We ran RPBE at r2SCAN's lattice on substitutional boron on the aluminum site paired with substitutional boron on the aluminum site in w-AlN (charge +1, C1 symmetry, local vibrational mode: the highest of 2) and found that its harmonic wavenumber is 977 1/cm. We ran r2SCAN ΔSCF on a Zn atom (neighbours O at 1.79, 1.82 and 2.11 Å; nearest metal Zn at 3.02 Å; 2.32 Å from the defect) at an O vacancy (charge +2; the missing O was bonded to 5 Zn; nearest metals Zn at 2.3 Å, Zn at 2.3 Å, Zn at 2.4 Å, Zn at 2.6 Å and Zn at 2.7 Å) in gallium zinc oxide (amorphous, 1 Ga per 5 Zn) (remark: not checked against measurements; a learned potential made the glass; includes a lasting rearrangement of the glass; without the cell's charged background, about 0.2 eV higher per unit of positive charge) and found that its Zn 2p BE shift vs. mean Zn BE of the defect-free film is 0.95 eV. When Re migration by the vacancy mechanism in TaN [P-62m] (on Ta's site, paired with a vacancy of Ta) is calculated with DFT (r2SCAN) (remark: this method missed its lab check; may not be converged with the cell's size), the diffusion activation energy at constant vacancy concentration is 3.31 eV. When the recoil ejection of NH4 from the surface of aminated monoclinic HfO2(001), with 3.8 bridging NH2 and 3.8 bridging OH per nm², then modified (added HCl: 5.7 per nm²) (kick along the outward normal to the group NH4 as a whole, which has no covalent bonds to the surface and whose N lies 0.54 Å below the highest atom, 1.06 nm² cell at 0 K, one trajectory after a recoil of 1.122 eV) is calculated with r2SCAN molecular dynamics (remark: may be off, as the trajectory didn't conserve energy well), the ejection angle from the surface normal as the NH₃(ClH) clears the surface is 18 °, the parallel kinetic energy E∥ of NH₃(ClH) on clearing the surface is 0.02 eV, the internal (rotational + vibrational) kinetic energy of the ejected NH₃(ClH) as it comes clear is 0.15 eV, the total kinetic energy of the slab atoms at the moment the NH₃(ClH) comes clear is 0.05 eV and the maximum slab-atom displacement d_max as the NH₃(ClH) clears the surface is 0.58 Å. When a C atom (bonded to N and 3 C; one of 2 alike) of intact adsorbed SiH2(NHtBu)2 on clean Cu(111) surface (θ = 0.67 nm⁻²) is calculated with r2SCAN ΔSCF on r2SCAN+rVV10 geometries (remark: not checked against measurements; a charge-transfer final state, so the main line may lie higher), the core-level C 1s binding-energy shift (relative to C bonded to N and 3 C in gaseous SiH2(NHtBu)2, after adding the adsorbate-free surface's work function) is -0.21 eV and the final-state (screening) part of the C 1s shift (relative to C bonded to N and 3 C in gaseous SiH2(NHtBu)2, after adding the adsorbate-free surface's work function) is -1.51 eV. When sphalerite-type AlN with Be and Sn occupying 16.7% and 16.7% of the cation sublattice, respectively (fully relaxed Al₃₂Be₈Sn₈N₄₈ supercell, one special quasi-random structure) is calculated with HSE06 on r2SCAN+rVV10 geometries (remark: not checked against measurements), the valence band edge relative to the wurtzite VBM, with levels aligned at the anions is -0.31 eV and the CBO with respect to the wurtzite phase (anion-aligned, positive if higher than in wurtzite) is 0.05 eV. When Ti on Ge's site in Ge4Se3S [P-1] (an ordered alloy, on the 2i site with 1 S + 2 Se neighbours at a mean 2.53 Å) is calculated with hybrid DFT (HSE06), the shortest Ti–S bond length, q = +1 is 2.39 Å, the distance of the Ti atom from the lattice site, charge +1 is 0.53 Å, the shortest Ti–S bond length, q = 0 is 2.51 Å, the distance of the Ti atom from the lattice site, charge 0 is 0.57 Å, the shortest Ti–S bond length, q = -2 is 2.50 Å and the distance of the Ti atom from the lattice site, charge -2 is 0.71 Å. When the reaction O-Sb(NMe2)2* + H2S → O-Sb(NMe2)(SH)* + HNMe2 (co-reactant's ligand exchange; following O-H* + Sb(NMe2)3 → O-Sb(NMe2)2* + HNMe2; the grafted Sb is bonded to one O of the surface) on α-cristobalite SiO₂(101) with 4.9 Q3 silanols (single Si-OH) per nm² (1.63 nm² surface cell) is calculated with transition-state theory on ωB97M-V//r2SCAN+rVV10 with a CCSD(T) cluster correction (remark: r2SCAN+rVV10 missed its lab check on barriers), the log10 of the rate constant in s⁻¹ from the adsorbed state at 300 °C is 8.6 and the log10 of the rate constant in s⁻¹ from the adsorbed state at 400 °C is 9.0. We ran DFT (r2SCAN) on the Mn-doped (202̄1)[12̄10] symmetric tilt grain boundary in hcp Ru (substitutional (Ru replaced), solute loading 1.39 atoms per nm²) and found that its shortest Mn–Ru interatomic distance is 2.70 Å, its Bader partial charge on the Mn solute is 0.76 e, its normal expansion relative to the clean grain boundary is 0.01 Å and its local magnetic moment on the Mn solute is 3.59 Bohr magnetons. We ran r2SCAN on HSE06 geometries on substitutional sodium on the aluminum site in α-Al₂O₃ [R3̄c, No. 167] (charge 0, spin 1, about C1 symmetry, nucleus: O with 4 Al at 1.87 to 2.04 Å, 2.17 Å from the atom with the most spin) (remark: in a test radical the isotropic part was over 25% off the all-electron value) and found that its ¹⁷O hyperfine coupling (Axx + Ayy + Azz)/3 is -31.7 MHz and its ¹⁷O anisotropic HFCC A_aniso (A∥ = A_iso + 2A_aniso) is -24.2 MHz. When gaseous SnMe(OMe)2 (name: dimethoxo(methyl)tin) is calculated with binary-encounter-Bethe (BEB) theory on G0W0 levels//ωB97X-D3(BJ) (remark: not checked against measurements), the σ_ion (total, electron impact, 10 eV) is 0.191 Å², the σ_ion (total, electron impact, 12 eV) is 0.958 Å², the σ_ion (total, electron impact, 15 eV) is 2.56 Å², the σ_ion (total, electron impact, 20 eV) is 6.40 Å², the σ_ion (total, electron impact, 30 eV) is 11.8 Å² and the σ_ion (total, electron impact, 50 eV) is 16.3 Å². When zinc blende Zn0.67Mg0.33O with Sr on 4.17% of the cation sites (stress-free, one quasi-random Zn30Mg16Sr2O48 cell) is calculated with DFT-PBEsol (remark: not checked against measurements), the E − Ewz is 25.5 meV per formula unit. When Hf migration by the vacancy mechanism in OsAl [Pm-3m] (on Al's site, paired with a vacancy of Al, rich limits set by the pure elements or spontaneous vacancies, ignoring other compounds) is calculated with optB86b-vdW on r2SCAN geometries (remark: the same calculation in r2SCAN missed its lab check; diffusion in real samples may be far faster), the activation energy for diffusion including vacancy formation in the osmium-rich limit is 6.18 eV and the activation energy for diffusion including vacancy formation in the aluminum-rich limit is 6.91 eV. When the removal of one surface atom as PBr3(g) on Br adsorbed on clean InP(110), coverage 10.9 nm⁻² (1.47 nm² surface cell) is calculated with rev-vdW-DF2//r2SCAN+rVV10 (remark: not checked against measurements; a rebuilt layer, which a real surface needn't reach; an upper bound), the lowest removal energy found among the sites, with any ligands supplied by the surface is 2.62 eV. When interstitial Pt in 3C-SiC [F-43m] (charge +2, no free-carrier scattering, 1e20 defects/cm³) is calculated with PBEsol (partly with r2SCAN force constants) + T-matrix and Boltzmann transport (remark: the same calculation in r2SCAN missed its lab check on dopants that give free carriers; the defect's scattering is probably a little low; from a small supercell, whose images affect the defect strongly), the mean phonon-defect scattering rate τ⁻¹ at 2 THz from the force-constant perturbation VK alone is 0.37 ns⁻¹, the mean phonon-defect scattering rate τ⁻¹ at 3 THz from the force-constant perturbation VK alone is 2.3 ns⁻¹, the mean phonon-defect scattering rate τ⁻¹ at 4 THz from the force-constant perturbation VK alone is 10 ns⁻¹, the mean phonon-defect scattering rate τ⁻¹ at 6 THz from the force-constant perturbation VK alone is 120 ns⁻¹, the mean phonon-defect scattering rate τ⁻¹ at 8 THz from the force-constant perturbation VK alone is 180 ns⁻¹ and the mean phonon-defect scattering rate τ⁻¹ at 12 THz from the force-constant perturbation VK alone is 130 ns⁻¹. When an O atom (bonded to 4 In; 3.52 Å from the defect) at an O vacancy holding two H (charge 0; as two H on metals; the missing O was bonded to 4 In; nearest metals In at 1.7 Å, In at 2.4 Å, In at 2.4 Å, In at 2.8 Å and Zn at 3.7 Å) in amorphous In-Zn oxide (In:Zn = 2:1) is calculated with DFT (r2SCAN) (remark: not checked against measurements; a learned potential made the glass; includes a lasting rearrangement of the glass; with the core hole its sign may differ), the O 1s binding energy shift without final-state effects, relative to the O average in the defect-free film is 0.50 eV and the initial-state O 1s core-level binding energy shift relative to the same atom in the defect-free structure is 0.19 eV.